{"compound": "ZnMnHfS4", "space_group": "Imma", "method": "DFT (r2SCAN)", "average Bader volume per Zn atom [Å³]": 13.7, "average Bader volume per Mn atom [Å³]": 11.2, "average Bader volume per Hf atom [Å³]": 12.2, "average Bader volume per S atom [Å³]": 26.2}
{"compound": "Ca3Ni8Au", "space_group": "R3m", "method": "DFT (r2SCAN)", "average Bader volume per Ca atom [Å³]": 11.9, "average Bader volume per Ni atom [Å³]": 14.5, "average Bader volume per Au atom [Å³]": 21.0}
{"compound": "Tl4PbSe3", "space_group": "I4/mcm", "method": "r2SCAN+rVV10", "average Bader volume per Tl atom [Å³]": 27.1, "average Bader volume per Pb atom [Å³]": 25.2, "average Bader volume per Se atom [Å³]": 30.7}
{"compound": "YPdPtIn", "space_group": "P-6m2", "method": "DFT (r2SCAN)", "average Bader volume per Y atom [Å³]": 15.0, "average Bader volume per Pd atom [Å³]": 21.7, "average Bader volume per Pt atom [Å³]": 24.7, "average Bader volume per In atom [Å³]": 19.3}
{"compound": "HfMn3Pd12", "space_group": "P4/mmm", "method": "DFT (r2SCAN)", "average Bader volume per Hf atom [Å³]": 12.1, "average Bader volume per Mn atom [Å³]": 11.0, "average Bader volume per Pd atom [Å³]": 16.4}
{"compound": "LaRh2Al5", "space_group": "Immm", "method": "DFT (r2SCAN)", "average Bader volume per La atom [Å³]": 22.8, "average Bader volume per Rh atom [Å³]": 34.6, "average Bader volume per Al atom [Å³]": 10.8}
{"compound": "MnRuP", "space_group": "Amm2", "method": "DFT (r2SCAN)", "average Bader volume per Mn atom [Å³]": 9.5, "average Bader volume per Ru atom [Å³]": 14.9, "average Bader volume per P atom [Å³]": 13.8}
{"compound": "K2LiBO3", "space_group": "C2", "method": "DFT (r2SCAN)", "average Bader volume per K atom [Å³]": 18.7, "average Bader volume per Li atom [Å³]": 2.9, "average Bader volume per B atom [Å³]": 1.8, "average Bader volume per O atom [Å³]": 17.4}
{"compound": "Tl4TeSe4", "space_group": "C2/m", "method": "r2SCAN+rVV10", "average Bader volume per Tl atom [Å³]": 30.0, "average Bader volume per Te atom [Å³]": 22.8, "average Bader volume per Se atom [Å³]": 29.7}
{"compound": "Ba4Ir3O10", "space_group": "Cmce", "method": "DFT (r2SCAN)", "average Bader volume per Ba atom [Å³]": 22.7, "average Bader volume per Ir atom [Å³]": 11.7, "average Bader volume per O atom [Å³]": 12.8}
{"compound": "FePt4", "space_group": "C2", "method": "DFT (r2SCAN)", "average Bader volume per Fe atom [Å³]": 9.8, "average Bader volume per Pt atom [Å³]": 16.2}
{"compound": "ScZnIn", "space_group": "P63/mmc", "method": "DFT (r2SCAN)", "average Bader volume per Sc atom [Å³]": 13.0, "average Bader volume per Zn atom [Å³]": 19.7, "average Bader volume per In atom [Å³]": 26.6}
{"compound": "Mg2Pt3Sn2", "space_group": "R3m", "method": "DFT (r2SCAN)", "average Bader volume per Mg atom [Å³]": 5.7, "average Bader volume per Pt atom [Å³]": 25.8, "average Bader volume per Sn atom [Å³]": 20.2}
{"compound": "Ac2InSbO7", "space_group": "Imma", "method": "DFT (r2SCAN)", "average Bader volume per In atom [Å³]": 12.4, "average Bader volume per Ac atom [Å³]": 21.0, "average Bader volume per Sb atom [Å³]": 9.5, "average Bader volume per O atom [Å³]": 14.4}
{"compound": "C2H4AgN3S2", "space_group": "P21/c", "method": "r2SCAN+rVV10", "average Bader volume per Ag atom [Å³]": 20.7, "average Bader volume per C atom [Å³]": 8.5, "average Bader volume per N atom [Å³]": 17.0, "average Bader volume per H atom [Å³]": 2.9, "average Bader volume per S atom [Å³]": 25.1}
{"compound": "Ba2Y3Se6", "space_group": "C2/m", "method": "r2SCAN+rVV10", "average Bader volume per Ba atom [Å³]": 28.1, "average Bader volume per Y atom [Å³]": 15.6, "average Bader volume per Se atom [Å³]": 38.3}